Calculated properties

formula, space group, system, functional, result
cubic perovskite cesium magnesium fluoride, -, gap: G0W0, "the Bethe-Salpeter equation (on r2SCAN's bands, from G0W0's gap)", "calculated optical gap (first bright exciton, based on the G₀W₀ band gap) 10.27 eV"
La3Be2Ga3WO14, P321, -, GGA-PBEsol, net magnetic moment μ 0.00 Bohr magnetons per atom
Y3P2Se, Immm, -, r²SCAN, r2SCAN resistivity of a square wire of width 8 nm at room temperature 31.0 uOhm cm; phonon-limited mass resistivity at room temperature 76.2 μΩ cm g/cm³
YPaOs2Ge4, Immm, -, r²SCAN, cell volume per atom 18.9 A^3/atom